Simulation summary

* HfZr₂S₆ (P3̄1m, No. 162): HSE06+D3(BJ) (remark: doubtful: it includes the strain energy of another functional's geometry) mixing energy relative to HfS₂ and ZrS₂ in the P3̄m1 structure 0.647 meV/atom